First-principles data

[r²SCAN+rVV10] Zr(0001)/InAs(111)A interface: shortest interatomic distance across the interface = 2.59 Å, interface dipole = 0.0785 eV
[r²SCAN+rVV10] WSi2N4 on ZrNCl: adhesion energy = 17.3 meV Å⁻², interlayer separation = 3.25 Å, interface dipole = 0.00748 eV
[DFT-r2SCAN] AlGaAs₂(001)/CoSi₂ interface: interfacial energy = 1.59 J m⁻²
[r²SCAN+rVV10] K₃Sb(0001)/Si(111) interface: shortest interatomic distance across the interface = 2.60 Å
[r²SCAN+rVV10 with HSE06 band edges] BiCuS₂(001) covered by YPd₃(100) (remark: this method failed a lab check: a barrier's change between two metals on one substrate): electron Schottky barrier = 0.0315 eV, hole Schottky barrier = 1.17 eV
[DFT-HSE06] Cu₂CaO₂ [I4₁/amd, tetragonal]: calculated bandgap = 2.8 eV
[HSE06 with r²SCAN's spin-orbit shift] vertical Bi₂Te₃/WS₂ heterostructure of monolayers: calculated E_g(WS₂) = 2.04 eV
[r²SCAN+rVV10 with HSE06 band edges] RbYS₂(0001)/Cs₂ZrCl₆(111) junction: ΔE_v (RbYS₂ relative to Cs₂ZrCl₆) = 3.41 eV, ΔE_c (RbYS₂ relative to Cs₂ZrCl₆) = 1.71 eV
[r²SCAN+rVV10] vertical CF/HfS₂ heterostructure of monolayers: adhesion energy = 13.3 meV Å⁻², interlayer separation = 2.97 Å, interface dipole = -0.0654 eV
[DFT-r2SCAN] TaTiSi [Fmmm, orthorhombic]: magnetic moment = 0.0 μB per atom
[r²SCAN+rVV10] Fm-3m LaH2(110) on Pm-3m LaMg(110): work of separation W_sep = 1.50 J m⁻², shortest interatomic distance across the interface = 2.43 Å, interfacial contact potential = -1.61 eV
[r²SCAN+rVV10 with HSE06 band edges] Ca₃SnO(110)/LiI(110) junction, fit 2: ΔE_v (Ca₃SnO relative to LiI) = 4.73 eV, ΔE_c (Ca₃SnO relative to LiI) = 0.00486 eV
[r²SCAN+rVV10 with HSE06 band edges] OsAl₂(001)/InSb(110) junction: ΔE_v (OsAl₂ relative to InSb) = -0.608 eV, ΔE_c (OsAl₂ relative to InSb) = 0.337 eV
[DFT-r2SCAN] HfMnFe4 [F-43m]: bulk modulus B_0 = 136 GPa
[DFT-r2SCAN] Si(100)/NbC interface: interfacial energy = 1.00 J m⁻²
[r²SCAN+rVV10] R-3m KPrO2(10-14) on I-4 Cu2ZnSnS4(001): work of separation W_sep = 1.10 J m⁻², shortest interatomic distance across the interface = 1.93 Å